Calculated properties

formula, space group, case, theory, remark, substitution energy [eV]
orthorhombic Zn5Sr2Ge3, Cmm2, "Li at the Zn position (next to 1 Ge and 4 Zn), site fraction 1/15", TM, doubtful: it includes the strain energy of another functional's geometry, 0.28
Ba2ZnO2Cl2, C2/m, "Sb substituting for Zn, 1 in 6", r2SCAN+D3(BJ), -, 2.54
tetragonal tristrontium silicate, P4/ncc, "In at the Sr position (6-fold site), site fraction 1/12", DFT-PBEsol, -, 4.49
WMo4S4Se6, -, "Te substituting for Se (site 1 of 6) in a sheet, 1 in 12", DFT-PBEsol, -, 0.75
wurtzite magnesium telluride, -, "Nb at the Mg position, site fraction 1/24", DFT-PBEsol, -, 4.00
Cu2ZnSnS4, I-42m, "Rh substituting for Zn, 1 in 4", MACE-MPA-0 (machine-learned potential), -, 1.68
GaTi2C MAX phase, -, "Ag at the Ti position, site fraction 1/16", PET-MAD-S 1.6 (machine-learned potential), -, 4.00
rhombohedral Zr3O, R-3c, "Na at the Zr position, site fraction 1/24", DFT-r2SCAN, -, 2.30
tetragonal InCuPd6, P4/mmm, "Ag at the Pd position (next to 2 Cu, 2 In and 8 Pd), site fraction 1/24", DFT-r2SCAN, -, 0.18
orthorhombic Ga7P4As3, Imm2, "Pb at the Ga position (next to 3 As and 1 P), site fraction 1/14", DFT (LDA), doubtful: it includes the strain energy of another functional's geometry, 1.98
tetragonal Ag2YSr2, P4/mbm, "In at the Ag position, site fraction 1/12", DFT-HSE06, doubtful: it includes the strain energy of another functional's geometry, -0.43
triclinic Ga5In2P6As, P1, "Al at the In position (next to 2 As and 2 P), site fraction 1/4", BLYP+D3(BJ), doubtful: it includes the strain energy of another functional's geometry, -1.16
Cr3Si-type V3Ge, -, "As at the vanadium position, site fraction 1/24", PET-MAD-S 1.6 (machine-learned potential), -, 0.52
tetragonal SnHgK2Se4, I-42m, "In at the Hg position, site fraction 1/4", mBEEF, doubtful: it includes the strain energy of another functional's geometry, -0.08
B1 indium arsenide, -, "Au at the In position, site fraction 1/27", DFT-r2SCAN, doubtful, 0.91
cotunnite hafnium oxide, -, "Ti at the Hf position, site fraction 1/16", DFT-r2SCAN, doubtful, 1.99
hexagonal SnAu2Ba2As, P-6m2, "Ga at the As position, site fraction 1/4", DFT-r2SCAN, doubtful, 1.23
cubic TaCoBa2O6, Fm-3m, "Hf at the Ta position, site fraction 1/4", DFT-PBEsol, -, -0.08
rhombohedral GaIn2ScN4, R3m, "Cd at the In position (site 2 of 2), site fraction 1/8", DFT (LDA), doubtful: it includes the strain energy of another functional's geometry, 1.68
tetragonal Ir4MgSr2Sb3, P-4m2, "Pb at the Sb position (5-fold site), site fraction 1/12", DFT-r2SCAN, -, 1.11
4H-germanium, -, "Br on a lattice site (site 2 of 2), site fraction 1/32", MACE-MPA-0 (machine-learned potential), "doubtful: the cell, or its vacuum, may be too small for this result", 1.28
tetragonal InAgMg2Te4, I-42m, "Cd at the In position, site fraction 1/5", r2SCAN+rVV10, -, 0.94
Sr4Pd5Zn3, P-6m2, "Hg substituting for Zn (site 2 of 2), 1 in 9", DFT-r2SCAN, -, -0.16
tetragonal Rh2MnS4, I41/amd, "Pd at the Rh position, site fraction 1/8", DFT-PBEsol, -, 0.83
orthorhombic Ni5Ta, Cmmm, "Hf at the Ta position, site fraction 1/6", PET-OMAD-S (machine-learned potential), -, -0.28
wurtz-stannite Cu2MgSiSe4, -, "Bi at the Si position, site fraction 1/4", DFT (LDA), doubtful: it includes the strain energy of another functional's geometry, 1.79
trigonal V5Ba5O14, P-3m1, "Br at the O position (2-fold site), site fraction 1/14", TM, doubtful: it includes the strain energy of another functional's geometry, 3.16
orthorhombic GeSiN2O, Pmm2, "S at the N position (next to 1 Ge and 2 Si), site fraction 1/16", DFT (LDA), doubtful: it includes the strain energy of another functional's geometry, 2.55
monoclinic Al4Ag8Y, C2/m, "Tl at the Al position, site fraction 1/8", DFT-r2SCAN, -, 1.32
monoclinic CaSrBa2, Cm, "Hf at the Ca position, site fraction 1/9", PET-OMat-S (machine-learned potential), -, 2.58
6R-tantalum diselenide, -, "Pt at the Ta position (site 1 of 2), site fraction 1/8", DFT-r2SCAN, doubtful: it includes the strain energy of another functional's geometry, 2.04
tetragonal Zn2Hg2MgSe5, I-4m2, "Cu at the Zn position, site fraction 1/10", vdW-DF, doubtful: it includes the strain energy of another functional's geometry, 1.76